Calculated properties

compound & space group & method & remark & theoretical energy band gap [eV] & measured \\
\hline
Cr2N (chromium heminitride) & No. 14 & HSE06 & - & 0.73 & Cr2N (P-31m): band gap 0 eV (metallic, no gap) \\
BaPtRuO6 & No. 149 & HSE06 & - & 0.00 & - \\
La2Rh2Zn3 & No. 12 & r2SCAN & - & 0.00 & - \\
Sc6In2B & Fm-3m & r2SCAN & - & 0.00 & - \\
VCo3 & P63/mmc & r2SCAN & - & 0.00 & - \\
La3InS6 & No. 36 & HSE06 & - & 3.26 & - \\
Na3Sr2PaSe6 & No. 12 & HSE06 & - & 2.86 & - \\
Rb2SmTmO4 & No. 10 & r2SCAN & 4f levels left out & 3.88 & - \\